Calculated properties

When (C6H6O2)(C10H2N4) in P-1 is calculated with r2SCAN+rVV10, the band gap pressure coefficient is 26.1 meV/GPa, the calculated band gap volume deformation potential is -0.34 eV, the calculated derivative of the smallest direct gap with respect to ln V is -0.56 eV and the bulk modulus −V(∂P/∂V) is 12.9 GPa.
We ran r2SCAN+rVV10 on C20H12N6O2 in P21/c and found that its average QTAIM atomic volume of C is 9.9 Å^3, its average QTAIM atomic volume of H is 6.3 Å^3, its average QTAIM atomic volume of O is 14.2 Å^3 and its average QTAIM atomic volume of N is 15.3 Å^3.
When Rh2Ge in Fm-3m is calculated with DFT-r2SCAN, the average Bader charge of Rh is -0.27 e and the average Bader charge of Ge is 0.54 e.
We ran r2SCAN+rVV10 on LiSc3I8 in R-3m (remark: metallic, and in good metals electrons carry most of the heat) and found that its Pugh ratio (K/G) is 1.73, its P-wave velocity V_P is 2.60 km/s, its v_t is 1.48 km/s, its average sound speed v_avg is 1.65 km/s, its Debye temperature θ_D is 151 K and its κ_ph,min is 0.29 W m-1 K-1.
We ran r2SCAN+rVV10 on RuBrF4 in P1 and found that its magnetization M is 0.00 μB per atom.
We ran DFT-r2SCAN on NdPdTl in P-62m and found that its V_zz at the Tl nucleus is -15.4 ×10²¹ V/m² and its asymmetry parameter η of the Tl EFG tensor is 0.01.
When NbVSe4 in P2/m is calculated with r2SCAN+rVV10, the average volume per atom is 22.0 Å³/atom.
We ran DFT-r2SCAN on Ti3TaC2As2 in P3m1 and found that its bulk modulus K is 192 GPa.
When LaNi4In6 in I-42m is calculated with DFT-r2SCAN, the density of electronic states at ε_F is 0.32 per eV per atom.
When LaPd7O12 in Im-3 is calculated with DFT-r2SCAN, the average Bader charge of La is 2.20 e, the average Bader charge of Pd is 1.26 e and the average Bader charge of O is -0.92 e.
We ran DFT-r2SCAN on SrPdIn2Si in I4mm and found that its ΔH_f is -0.58 eV atom⁻¹.
When LaPd2B2C in I4/mmm is calculated with DFT-r2SCAN, the worst-axis ρ_0λ is 19.9 ×10⁻¹⁶ Ω m².